Simulation summary

| Crystal | Space group | Case | Functional | Remark | Result |
|---|---|---|---|---|---|
| gas-phase elimination of atomic fluorine from C₆F₁₄⁺ yielding CF₃CF₂CF₂CF₂CF₂CF₂⁺ | - | parent molecule: perfluorohexane | ωB97M-V//ωB97X-D3(BJ) | not checked against measurements | dissociation energy at 0 K 2.44 eV |
| thermal ALD of NbSi₂ on its own Si-terminated (101̄2) face with the niobium precursor Nb(N(CH₃)₂)5 followed by the co-reactants SiH₄ and then H₂ | - | doses: 10 Pa for 2 s then 100 Pa for 10 s then 100 Pa for 10 s, with 5 s purges | a mean-field microkinetic model on r2SCAN+rVV10//rev-vdW-DF2 (worse than guessing on published processes) | this model missed its lab check; growth from the precursor alone may be false; the model has no sink for the precursor's carbon, so any that stays limits growth; saturation is unsure, as dense layers rebuild the surface; self-limited growth, with solid Si3N4 favoured | net Nb growth per cycle (300 °C) 0.17 atoms/nm²; net Si growth per cycle (300 °C) 0.35 atoms/nm² |
| InGaZnO₄ in the amorphous state | - | O atom (bonded to 1 In and 2 Ga; 3.12 Å from the defect) at an O vacancy holding two H (charge +2; as one H on metal and a hydroxyl; the missing O was bonded to 2 Ga and 1 Zn; nearest metals Ga at 1.8 Å, Ga at 1.9 Å, Zn at 2.5 Å, Zn at 3.9 Å and Ga at 3.9 Å) | r²SCAN | not checked against measurements; a learned potential made the glass; without the cell's charged background, about 0.2 eV higher per unit of positive charge; with the core hole its sign may differ | initial-state O 1s binding-energy shift (relative to its element's mean in the defect-free film) 0.51 eV; initial-state O 1s binding-energy shift (relative to the same atom without the defect) 0.15 eV |
| elementary step C₂H₄* + O* → CH₂CH* + OH* on Pt(111) | - | - | harmonic transition-state theory on rev-vdW-DF2 | this method missed its lab check on barriers | log10 of the forward rate constant in s⁻¹ (200 °C, per site at unit coverages) -0.3; log10 of the forward rate constant in s⁻¹ (300 °C, per site at unit coverages) 2.0; log10 of the forward rate constant in s⁻¹ (400 °C, per site at unit coverages) 3.6; log10 of the backward rate constant in s⁻¹ (300 °C, per site at unit coverages) 2.5 |
| single gas-phase pair of neutral Li and Na atoms | - | lowest electronic state found, classical scattering by the repulsive part of the potential, by centre-of-mass energy | scalar-relativistic LDA | not checked against measurements | momentum-transfer cross section (at 100 eV) 1.22 Å²; momentum-transfer cross section (at 300 eV) 0.529 Å²; momentum-transfer cross section (at 1000 eV) 0.166 Å²; momentum-transfer cross section (at 3000 eV) 0.0505 Å² |
| bare Mo(110) | - | full inhibitor layer of butyl(dimethylamino)dimethylsilane (bound by SiMe2(nBu)(NMe2) → SiC8H20N* + ½ H2), 1.54 nm² cell, 2.0 molecules per nm² | r2SCAN+rVV10 | - | work function 2.81 eV |
| Cr on Te's site in free-standing monolayer 2H-MoTe2 | - | - | HSE06 | such sites, shapes and spins missed their lab check | net spin moment (charge +1) 5 μB; distance from the Cr atom to its nearest neighbour, Mo (charge +1) 2.87 Å; Bader charge of the Cr atom (charge +1) 0.56 e; distance from the Cr atom to its nearest neighbour, Mo (charge 0) 2.76 Å; Bader charge of the Cr atom (charge 0) 0.54 e |
| F-transfer step from adsorbed BF₂ to the Ir(111) surface, BF₂* → BF* + F* | - | - | r2SCAN+rVV10//rev-vdW-DF2 | not checked against measurements | reaction energy (each species adsorbed separately) 0.63 eV |
| tetragonal HfO₂ (P42/nmc) whose O sites are 3.12% vacant, uncompensated | - | clamped to the polar phase's (111) plane at -2% biaxial strain, in its own lowest orientation, Hf32O62 cell | GGA-PBEsol | the same calculation in r2SCAN+rVV10 missed its lab check; the tetragonal cell is distorted, and is tetragonal only on average | mean static permittivity (at fixed strain) 23.1; static permittivity normal to the film (at fixed strain, with its fourfold axis at about 55° to the film's normal) 18.9; lowest principal static permittivity (at fixed strain) 16.7; middle principal static permittivity (at fixed strain) 21.7; highest principal static permittivity (at fixed strain) 31.0 |
| a Ga dangling bond (backed by two As and one O) near the interface of Al2O3 on Ga-terminated GaAs(001) | - | 0.8 Å into the GaAs from interface 1, the upper cation-terminated (001) face of GaAs against Al2O3, total charge 0, reaction: Ga-H + HF → Ga-F + H2 | RPBE | one path at one site in one model; the start is hardly a minimum; the products have a lower arrangement; not checked against measurements | reaction energy (final less initial state) -1.22 eV |
| β-Si₃N₄(0001) with 6.0 × 10¹⁴ NH₂/cm² and 6.0 × 10¹⁴ NH/cm² | - | etch step (*N)2ZrF2 + HCl(g) → (*N)ZrClF2 + *NH (HCl breaking the Zr-N back bond; once the site has reacted with 1 HF; Zr in place of the reacting Si atom; the site also has a dative bond to *NH; the site also has a dative bond to *NH2), 1.50 nm² cell | rev-vdW-DF2//r2SCAN+rVV10 | not checked against measurements; other bonds change too | reaction energy (from the separated reactants to the product, at the best site found) -1.12 eV |
| Al,Ta:HfO₂, orthorhombic Pbcn, 12.5% Al + 12.5% Ta on cation sites | - | stress-free, one quasi-random Hf24Al4Ta4O64 cell | HSE06 on r2SCAN+rVV10 geometries | not checked against measurements | energy relative to the polar Pca21 phase -57.4 meV per formula unit |
| bare Ru(0001) | - | reaction Ru(tmm)(CO)3 → C7H5O3Ru* + H* (by C-H scission; Ru(tmm)(CO)3 = tricarbonyl(trimethylenemethane)ruthenium), 1.01 nm² cell, gas at 10 Pa | transition-state theory on r2SCAN+rVV10 | this method missed its lab check on sticking probabilities; assumes that the H is carried off; the adsorbed molecule has a nearly broken bond; with estimated vibrations | log10 of the net rate per site in s⁻¹, ignoring competing reactions (150 °C) 4.2; log10 of the net rate per site in s⁻¹, ignoring competing reactions (250 °C) 4.2; log10 of the net rate per site in s⁻¹, ignoring competing reactions (350 °C) 4.1; log10 of the net rate per site in s⁻¹, ignoring competing reactions (450 °C) 4.1 |
| reaction H₂* + Br* → HBr* + H* on Si-terminated TaSi₂(101̄2) | - | - | harmonic transition-state theory on RPBE//rev-vdW-DF2 | a lower path, on which other bonds change too, may exist | log10 of the forward rate constant in s⁻¹ (200 °C, per site at unit coverages) -4.6; log10 of the forward rate constant in s⁻¹ (300 °C, per site at unit coverages) -2.1; log10 of the forward rate constant in s⁻¹ (400 °C, per site at unit coverages) -0.4; log10 of the backward rate constant in s⁻¹ (300 °C, per site at unit coverages) 7.5 |
| N on O's site in amorphous In-Ga-Zn oxide (In:Ga:Zn = 1:3:2) | - | at an O site originally bonded to Ga at 1.87 Å, In at 2.07 Å, In at 2.07 Å, Fermi level at the conduction band minimum, against ½N2 and ½O2 | DD-PBE0 | a learned potential made the glass; not checked against measurements, and a related check on crystals missed; a single hole may be bound too weakly; one site in one model | formation energy (charge 0) 4.62 eV |
| Re (rhenium) | P6₃/mmc, No. 194 | Ni impurity | r²SCAN | this method missed its lab check on differences between solutes | equilibrium activation energy of diffusion by vacancies, from its most stable site 5.09 eV |